r2SCAN+rVV10 predicts that initially bare rutile SnO2(110), after adsorbing 9.3 H per nm² (1.29 nm² cell) (remark: a rebuilt layer, which a real surface needn't reach; from a provisional projection; sensitive to the slab's thickness) has a mean ICOHP of the intact back bonds to Sn before the modification (surface O bonded to 1 H of the added atoms) of -5.49 eV and a mean ICOHP of the intact back bonds to Sn after the modification (surface O bonded to 1 H of the added atoms) of -3.94 eV.